First-principles data

When the Cs₂Po₅(0 0 1) surface (space group C2/m, #12) (t_film = 15.9 Å) is calculated with DFT (PBEsol), the surface energy σ is 0.2 J m⁻². We ran DFT (PBEsol) on the AlRuZr(1 0 0) surface (space group Cmcm, #63) (t_film = 6.1 Å) and found that its surface energy σ is 2.2 J m⁻². When PtSeS (space group P2/m, #10) is calculated with rev-vdW-DF2, the mean atomic volume is 20 A^3/atom. We ran DFT (PBEsol) on Zn₄SSeTe₂ (space group I4̄2m, #121) and found that its lattice parameter along the a axis is 5.798 angstrom, its cell length c is 11.53 angstrom, its calculated density is 5.380 g/cm3, its average distance from each atom to its closest neighbor is 2.436 angstrom and its Te–neighbour distance averaged over the 4 closest atoms is 2.592 angstrom.